Computed values

Within HSE06, the (11-20) surface of HgZn3S3Se [R3m] (3.9 Å film) is found to have a calculated band gap of 3.2 eV.

Within HSE06, Au on the Ru site in RuTa2 [P-3m1, #164] (1/12 substitution) is found to have a density of states within about 0.4 eV of the Fermi level of 0.359 states/eV per atom.